## Y4InSe2S (I4/mmm)
PBEsol results
ΔHf: -1.6 eV/atom

## Ta5Te2 (I4/mmm, tetragonal), two-dimensional (2D) nanosheet, 1-layer
r2SCAN+D3(BJ) results
ΔHf: -0.1 eV/atom

## Zr4Cu4SiGe3As4 (I-42m, tetragonal)
HSE06 results
remark: doubtful: it includes the strain energy of another functional's geometry
ΔHf: -0.7 eV/atom

## Sc5Co4Cu (P4/mmm, tetragonal)
HSE06 results
remark: doubtful: it includes the strain energy of another functional's geometry
ΔHf: -0.2 eV/atom